Relaxed structures from a DFT study of interstitial As at the perfect 60° dislocation in Si (Fd-3m)

They can include metastable forms and reference structures, such as a clean host or a free molecule. Learned potentials proposed many of the starting structures, and made any amorphous part.

The defect in the dipole's cell (AsSi576, charge +1), relaxed in r2SCAN:
577
Lattice="18.2425 -18.9558 -1.0481 21.6862 18.9558 0.6063 0 0 15.3992" pbc="T T T"
Si 23.844 -0.425 -0.154
Si 17.628 -2.764 -0.059
Si 25.98 0.446 -0.074
Si 19.821 -16.198 0.006
Si 22.107 -15.402 0.02
Si 15.478 -3.602 0.007
Si 22.104 -3.567 -0.024
Si 24.317 -2.76 0.009
Si 15.48 -15.428 0.059
Si 15.634 -13.079 0.129
Si 22.271 -13.035 0.07
Si 24.546 -12.275 0.113
Si 17.841 -12.249 0.085
Si 17.888 -9.891 0.104
Si 24.592 -9.881 0.113
Si 20.1 -9.087 0.082
Si 13.498 -6.839 0.142
Si 20.047 -6.725 0.054
Si 26.846 -6.665 0.143
Si 15.64 -5.955 0.086
Si 22.26 -5.932 0.056
Si 11.299 -3.186 0.14
Si 13.536 -9.158 0.171
Si 26.849 -9.088 0.178
Si 29.117 -5.825 0.242
Si 29.128 -3.4 0.226
Si 11.335 -9.892 0.334
Si 10.893 -0.938 0.329
Si 31.566 -2.643 0.39
Si 9.127 -6.152 0.473
Si 38.8 -0.422 0.51
Si 32.294 -0.334 0.548
Si 6.913 -6.796 0.589
Si 9.144 -3.865 0.582
Si 34.557 0.398 0.557
Si 34.945 2.741 0.722
Si 4.993 -2.746 0.751
Si 30.803 3.824 0.921
Si 33.02 6.755 0.876
Si 5.437 -0.412 0.966
Si 7.712 0.307 1.037
Si 1.149 0.415 0.969
Si 30.8 6.116 0.995
Si 8.399 2.617 1.133
Si 28.597 9.851 1.118
Si 28.671 3.064 1.287
Si 10.839 3.285 1.341
Si 10.838 5.739 1.298
Si 26.451 6.765 1.257
Si 13.086 9.054 1.32
Si 26.406 9.098 1.261
Si 24.302 13.071 1.336
Si 24.442 3.575 1.425
Si 17.669 5.911 1.424
Si 24.291 5.929 1.353
Si 13.09 6.628 1.359
Si 19.879 6.712 1.415
Si 19.832 9.075 1.391
Si 15.34 9.858 1.374
Si 22.042 9.883 1.356
Si 22.095 12.242 1.385
Si 15.392 12.253 1.379
Si 17.665 13.02 1.412
Si 24.459 15.421 1.413
Si 15.615 2.721 1.49
Si 22.294 2.74 1.521
Si 17.821 3.546 1.504
Si 17.837 15.388 1.466
Si 20.121 16.193 1.471
Si 13.973 -0.462 1.672
Si 20.529 -0.42 1.725
Si 16.111 0.385 1.66
Si 22.705 0.399 1.741
Si 29.131 0.831 1.734
Si 18.757 -15.398 1.943
Si 18.753 -3.571 1.884
Si 14.377 -2.811 1.926
Si 20.938 -2.766 1.876
Si 27.143 -0.333 1.902
Si 16.52 -16.235 1.966
Si 18.927 -13.039 2
Si 21.166 -12.24 1.997
Si 21.216 -9.873 2.008
Si 16.798 -9.096 2.036
Si 23.455 -9.088 2.028
Si 16.738 -6.744 2.012
Si 23.415 -6.709 1.995
Si 18.922 -5.931 1.97
Si 25.652 -5.902 2.041
Si 12.365 -3.912 2.045
Si 25.535 -3.519 1.971
Si 27.782 -2.649 2.05
Si 14.587 -12.254 2.066
Si 14.615 -9.92 2.093
Si 27.974 -9.932 2.122
Si 12.435 -6.194 2.119
Si 30.247 -6.663 2.177
Si 10.235 -9.167 2.297
Si 32.528 -5.897 2.262
Si 32.663 -3.511 2.313
Si 10.23 -6.867 2.36
Si 35.007 -2.768 2.361
Si 5.867 -5.969 2.537
Si 8.128 -2.956 2.542
Si 35.545 -0.441 2.47
Si 37.799 0.381 2.466
Si 31.352 0.703 2.454
Si 5.941 -3.641 2.64
Si 34 3.632 2.681
Si 10.848 -0.903 2.774
Si 31.805 2.968 2.792
Si 34.07 5.958 2.775
Si 2.192 -0.393 2.895
Si 4.48 0.406 2.934
Si 8.569 -0.673 2.957
Si 4.952 2.742 2.993
Si 29.71 6.828 2.962
Si 29.695 9.131 3.022
Si 7.298 3.462 3.06
Si 7.417 5.852 3.096
Si 27.543 6.04 3.186
Si 9.706 6.59 3.202
Si 11.969 9.872 3.241
Si 25.314 9.917 3.182
Si 25.349 12.249 3.235
Si 12.144 2.619 3.321
Si 27.625 3.711 3.284
Si 14.28 5.873 3.304
Si 20.999 5.918 3.34
Si 16.512 6.69 3.336
Si 23.182 6.733 3.275
Si 16.478 9.069 3.306
Si 23.133 9.087 3.266
Si 18.714 9.862 3.315
Si 18.773 12.229 3.333
Si 21.009 13.039 3.317
Si 18.979 2.747 3.448
Si 25.534 2.794 3.374
Si 14.389 3.49 3.38
Si 21.16 3.56 3.424
Si 21.191 15.397 3.384
Si 23.434 16.228 3.363
Si 12.69 0.302 3.502
Si 17.213 -0.427 3.628
Si 19.373 0.4 3.618
Si 23.868 -0.405 3.71
Si 26.012 0.483 3.736
Si 22.1 -3.562 3.825
Si 17.633 -2.768 3.798
Si 19.822 -16.196 3.86
Si 15.484 -15.429 3.909
Si 22.104 -15.395 3.871
Si 22.27 -13.03 3.921
Si 17.844 -12.251 3.936
Si 20.1 -9.087 3.932
Si 20.046 -6.723 3.901
Si 15.641 -5.957 3.942
Si 22.259 -5.928 3.905
Si 15.487 -3.603 3.853
Si 11.224 -3.003 3.855
Si 24.313 -2.747 3.858
Si 15.636 -13.075 3.973
Si 24.544 -12.27 3.962
Si 17.889 -9.891 3.955
Si 24.591 -9.877 3.962
Si 26.848 -9.083 4.026
Si 13.513 -6.871 4.047
Si 26.842 -6.658 3.988
Si 29.095 -3.331 4.017
Si 13.546 -9.181 4.051
Si 29.098 -5.781 4.055
Si 11.34 -9.899 4.191
Si 31.533 -2.658 4.221
Si 9.138 -6.099 4.312
Si 32.188 -0.347 4.333
Si 6.923 -6.754 4.434
Si 9.138 -3.801 4.408
Si 38.824 -0.432 4.379
Si 34.487 0.4 4.376
Si 5.019 -2.749 4.614
Si 34.949 2.736 4.575
Si 33.02 6.75 4.732
Si 1.146 0.418 4.822
Si 30.809 3.804 4.769
Si 30.804 6.098 4.849
Si 5.537 -0.424 4.856
Si 7.881 0.286 4.974
Si 8.431 2.623 4.994
Si 28.597 9.894 4.967
Si 26.415 6.858 5.075
Si 26.392 9.171 5.091
Si 28.713 2.987 5.232
Si 10.854 3.292 5.202
Si 10.845 5.741 5.155
Si 24.279 5.963 5.197
Si 13.097 6.623 5.217
Si 13.093 9.044 5.182
Si 19.83 9.077 5.238
Si 15.346 9.85 5.23
Si 22.036 9.899 5.191
Si 15.401 12.241 5.239
Si 22.094 12.254 5.229
Si 24.307 13.07 5.182
Si 15.601 2.722 5.337
Si 24.417 3.611 5.269
Si 17.663 5.91 5.273
Si 19.873 6.711 5.261
Si 17.672 13.01 5.268
Si 17.848 15.375 5.325
Si 24.475 15.423 5.268
Si 20.127 16.185 5.326
Si 22.279 2.758 5.362
Si 17.811 3.542 5.351
Si 13.844 -0.505 5.499
Si 16.009 0.376 5.5
Si 20.514 -0.418 5.561
Si 27.249 -0.324 5.633
Si 22.663 0.413 5.561
Si 18.756 -3.575 5.738
Si 20.935 -2.762 5.727
Si 16.519 -16.233 5.819
Si 18.758 -15.401 5.799
Si 23.415 -6.707 5.845
Si 18.928 -5.932 5.822
Si 12.295 -3.738 5.81
Si 25.536 -3.51 5.813
Si 14.382 -2.812 5.766
Si 18.926 -13.041 5.854
Si 14.596 -12.274 5.921
Si 21.166 -12.241 5.85
Si 21.215 -9.873 5.86
Si 16.801 -9.096 5.887
Si 23.454 -9.087 5.879
Si 16.745 -6.742 5.864
Si 12.389 -6.063 5.936
Si 25.65 -5.894 5.889
Si 27.783 -2.642 5.874
Si 14.63 -9.949 5.953
Si 27.974 -9.922 5.97
Si 30.233 -6.622 6.007
Si 10.241 -9.141 6.137
Si 32.524 -5.887 6.106
Si 32.654 -3.501 6.15
Si 10.223 -6.84 6.201
Si 35 -2.765 6.203
Si 35.51 -0.434 6.292
Si 37.782 0.383 6.307
Si 31.378 0.657 6.261
Si 29.089 0.904 6.332
Si 5.884 -5.954 6.396
Si 8.191 -2.951 6.417
Si 5.986 -3.625 6.507
Si 34.003 3.627 6.533
Si 31.815 2.944 6.63
Si 34.075 5.953 6.625
Si 2.175 -0.397 6.734
Si 4.443 0.414 6.748
Si 4.95 2.746 6.837
Si 29.703 6.861 6.793
Si 8.773 -0.727 6.915
Si 7.298 3.477 6.902
Si 7.416 5.864 6.941
Si 29.7 9.159 6.861
Si 27.558 3.904 7.031
Si 27.495 6.188 6.998
Si 25.312 9.942 7.037
Si 9.706 6.6 7.051
Si 23.16 6.786 7.102
Si 23.124 9.126 7.107
Si 11.963 9.898 7.082
Si 25.358 12.27 7.089
Si 12.15 2.589 7.182
Si 25.539 2.819 7.174
Si 14.39 3.478 7.238
Si 14.282 5.862 7.162
Si 20.995 5.927 7.189
Si 16.514 6.684 7.192
Si 16.481 9.064 7.162
Si 18.718 9.856 7.169
Si 18.775 12.223 7.189
Si 21.012 13.028 7.174
Si 21.187 15.387 7.24
Si 23.425 16.22 7.21
Si 18.973 2.75 7.295
Si 21.148 3.564 7.27
Si 12.756 0.277 7.429
Si 25.916 0.457 7.379
Si 17.216 -0.42 7.454
Si 23.796 -0.402 7.508
Si 19.388 0.406 7.462
Si 17.63 -2.76 7.646
Si 19.825 -16.201 7.714
Si 22.11 -15.403 7.725
Si 15.48 -3.597 7.71
Si 22.102 -3.559 7.673
Si 24.309 -2.735 7.697
Si 15.483 -15.433 7.766
Si 15.634 -13.082 7.832
Si 22.273 -13.034 7.773
Si 17.841 -12.25 7.788
Si 24.547 -12.271 7.815
Si 17.888 -9.891 7.807
Si 24.593 -9.876 7.814
Si 20.1 -9.086 7.784
Si 13.502 -6.832 7.842
Si 20.048 -6.722 7.754
Si 26.843 -6.649 7.835
Si 15.643 -5.95 7.788
Si 22.259 -5.924 7.755
Si 11.302 -3.179 7.842
Si 13.541 -9.15 7.87
Si 26.849 -9.076 7.875
Si 29.095 -5.757 7.903
Si 29.094 -3.298 7.86
Si 11.342 -9.877 8.033
Si 10.895 -0.932 8.031
Si 31.54 -2.64 8.062
Si 9.131 -6.139 8.176
Si 38.806 -0.427 8.234
Si 32.228 -0.336 8.173
Si 34.504 0.394 8.231
Si 6.916 -6.776 8.294
Si 9.147 -3.855 8.284
Si 34.95 2.728 8.423
Si 4.995 -2.748 8.453
Si 30.784 3.855 8.572
Si 33.023 6.773 8.569
Si 5.439 -0.413 8.669
Si 7.713 0.307 8.738
Si 1.154 0.41 8.682
Si 30.806 6.14 8.677
Si 29.018 0.938 8.769
Si 8.4 2.617 8.834
Si 28.597 9.876 8.824
Si 28.614 3.193 8.937
Si 26.398 6.891 8.937
Si 10.84 3.285 9.043
Si 24.374 3.699 9.018
Si 10.839 5.739 8.999
Si 24.252 6.026 9.014
Si 13.088 9.055 9.023
Si 26.382 9.191 8.955
Si 24.306 13.064 9.04
Si 17.672 5.912 9.128
Si 13.092 6.629 9.062
Si 19.881 6.714 9.116
Si 19.834 9.076 9.093
Si 15.343 9.857 9.079
Si 22.043 9.887 9.059
Si 22.097 12.243 9.089
Si 15.394 12.251 9.087
Si 17.668 13.017 9.118
Si 24.462 15.416 9.115
Si 15.618 2.722 9.195
Si 22.279 2.763 9.203
Si 17.823 3.547 9.208
Si 17.838 15.384 9.176
Si 20.123 16.187 9.179
Si 27.13 -0.285 9.269
Si 13.977 -0.459 9.379
Si 20.555 -0.4 9.432
Si 16.115 0.387 9.37
Si 22.737 0.427 9.444
Si 18.754 -15.399 9.647
Si 18.766 -3.563 9.587
Si 14.379 -2.808 9.629
Si 20.952 -2.749 9.58
Si 16.515 -16.237 9.673
Si 18.927 -13.039 9.702
Si 21.166 -12.237 9.698
Si 21.219 -9.869 9.708
Si 16.793 -9.098 9.736
Si 23.457 -9.078 9.728
Si 16.74 -6.744 9.713
Si 23.421 -6.697 9.692
Si 18.926 -5.924 9.672
Si 25.655 -5.88 9.735
Si 12.368 -3.907 9.747
Si 25.543 -3.492 9.654
Si 27.766 -2.58 9.706
Si 14.569 -12.265 9.763
Si 14.608 -9.928 9.792
Si 27.974 -9.925 9.817
Si 30.23 -6.622 9.85
Si 12.44 -6.188 9.82
Si 10.243 -9.153 9.995
Si 32.518 -5.879 9.958
Si 32.637 -3.49 10
Si 31.121 0.697 9.957
Si 10.235 -6.855 10.062
Si 34.985 -2.761 10.057
Si 5.867 -5.966 10.245
Si 8.128 -2.954 10.245
Si 35.48 -0.428 10.163
Si 37.758 0.382 10.169
Si 5.941 -3.64 10.345
Si 31.744 2.912 10.42
Si 33.948 3.606 10.358
Si 10.847 -0.902 10.477
Si 34.048 5.936 10.463
Si 2.198 -0.4 10.603
Si 4.484 0.404 10.638
Si 29.72 6.851 10.648
Si 8.57 -0.672 10.659
Si 4.955 2.741 10.695
Si 29.707 9.149 10.722
Si 7.3 3.463 10.761
Si 7.419 5.854 10.795
Si 27.513 6.202 10.844
Si 25.465 3.002 10.927
Si 27.557 3.923 10.874
Si 9.707 6.595 10.9
Si 11.962 9.899 10.928
Si 25.311 9.928 10.911
Si 26.013 0.754 11.032
Si 12.146 2.62 11.023
Si 14.283 5.873 11.007
Si 21 5.922 11.046
Si 16.516 6.69 11.041
Si 23.18 6.742 10.986
Si 16.481 9.069 11.011
Si 23.132 9.093 10.978
Si 18.719 9.859 11.021
Si 18.775 12.226 11.038
Si 25.348 12.256 10.952
Si 21.014 13.031 11.027
Si 14.392 3.49 11.083
Si 21.167 3.564 11.126
Si 21.194 15.39 11.091
Si 23.438 16.219 11.069
Si 12.689 0.302 11.205
Si 18.988 2.747 11.153
Si 17.23 -0.426 11.335
Si 19.396 0.403 11.328
Si 23.979 -0.342 11.418
Si 22.14 -3.524 11.528
Si 17.636 -2.771 11.5
Si 19.822 -16.197 11.559
Si 15.455 -15.431 11.602
Si 22.104 -15.395 11.57
Si 22.271 -13.029 11.62
Si 17.838 -12.249 11.634
Si 20.105 -9.076 11.631
Si 20.061 -6.707 11.6
Si 15.635 -5.966 11.642
Si 22.278 -5.902 11.604
Si 15.488 -3.609 11.554
Si 11.223 -3.003 11.556
Si 24.369 -2.703 11.562
Si 15.625 -13.077 11.668
Si 24.544 -12.268 11.66
Si 17.891 -9.886 11.653
Si 24.592 -9.875 11.66
Si 13.527 -9.203 11.749
Si 26.848 -9.08 11.722
Si 13.506 -6.888 11.747
Si 26.84 -6.654 11.68
Si 29.088 -5.764 11.744
Si 29.085 -3.307 11.691
Si 11.317 -9.937 11.885
Si 31.496 -2.637 11.911
Si 31.989 -0.29 11.939
Si 9.138 -6.1 12.015
As 28.189 0.696 12.029
Si 6.924 -6.76 12.139
Si 9.137 -3.802 12.11
Si 38.806 -0.429 12.072
Si 34.364 0.413 12.051
Si 5.019 -2.749 12.318
Si 34.906 2.734 12.258
Si 30.722 3.68 12.411
Si 32.978 6.7 12.421
Si 1.135 0.418 12.518
Si 30.758 6.007 12.528
Si 5.541 -0.425 12.559
Si 7.884 0.286 12.676
Si 8.433 2.623 12.694
Si 28.546 2.956 12.725
Si 28.601 9.886 12.673
Si 26.429 6.844 12.814
Si 26.397 9.159 12.821
Si 10.855 3.294 12.9
Si 10.845 5.745 12.852
Si 24.29 5.952 12.907
Si 13.095 6.633 12.911
Si 13.088 9.057 12.871
Si 19.834 9.072 12.945
Si 15.342 9.86 12.928
Si 22.044 9.883 12.912
Si 22.098 12.242 12.94
Si 15.392 12.253 12.934
Si 24.309 13.063 12.9
Si 15.607 2.72 13.039
Si 24.437 3.597 12.963
Si 17.668 5.906 12.977
Si 19.88 6.708 12.97
Si 17.666 13.016 12.965
Si 17.836 15.382 13.018
Si 24.477 15.417 12.977
Si 20.118 16.186 13.024
Si 22.293 2.762 13.068
Si 17.82 3.539 13.057
Si 13.844 -0.509 13.197
Si 16.01 0.372 13.197
Si 20.572 -0.411 13.265
Si 22.74 0.428 13.277
Si 18.766 -3.571 13.436
Si 20.951 -2.758 13.427
Si 16.504 -16.23 13.507
Si 18.748 -15.4 13.491
Si 18.923 -13.04 13.549
Si 21.164 -12.241 13.547
Si 23.418 -6.708 13.544
Si 18.932 -5.93 13.52
Si 12.291 -3.748 13.508
Si 25.552 -3.524 13.526
Si 14.377 -2.818 13.464
Si 14.584 -12.281 13.617
Si 21.216 -9.872 13.557
Si 16.797 -9.099 13.585
Si 23.455 -9.088 13.577
Si 16.747 -6.744 13.562
Si 12.383 -6.075 13.635
Si 25.657 -5.906 13.591
Si 14.623 -9.955 13.651
Si 27.974 -9.921 13.666
Si 30.23 -6.619 13.701
Si 27.853 -2.805 13.658
Si 10.232 -9.166 13.834
Si 32.517 -5.871 13.802
Si 32.642 -3.476 13.839
Si 10.218 -6.859 13.898
Si 34.989 -2.755 13.897
Si 27.556 -0.509 13.906
Si 35.457 -0.417 13.958
Si 37.748 0.389 13.988
Si 31.431 0.681 14.022
Si 5.883 -5.96 14.099
Si 8.188 -2.953 14.118
Si 5.985 -3.63 14.209
Si 33.97 3.618 14.225
Si 31.758 2.973 14.336
Si 34.058 5.943 14.321
Si 2.173 -0.394 14.426
Si 4.442 0.416 14.444
Si 4.951 2.747 14.535
Si 29.709 6.807 14.488
Si 8.771 -0.73 14.616
Si 7.298 3.478 14.6
Si 7.417 5.864 14.639
Si 29.695 9.116 14.557
Si 27.607 3.713 14.735
Si 27.535 6.04 14.695
Si 9.706 6.601 14.748
Si 23.19 6.736 14.838
Si 23.139 9.089 14.826
Si 11.962 9.901 14.776
Si 25.323 9.914 14.766
Si 25.363 12.25 14.805
Si 29.408 0.277 14.947
Si 12.148 2.588 14.879
Si 25.537 2.764 14.902
Si 14.388 3.479 14.934
Si 14.278 5.864 14.856
Si 21.007 5.918 14.898
Si 16.511 6.685 14.889
Si 16.477 9.065 14.858
Si 18.714 9.858 14.868
Si 18.77 12.225 14.885
Si 21.008 13.029 14.873
Si 21.184 15.388 14.935
Si 23.421 16.225 14.908
Si 18.988 2.746 15.001
Si 21.17 3.558 14.984
Si 17.221 -0.423 15.144
Si 12.752 0.274 15.124
Si 19.397 0.4 15.15
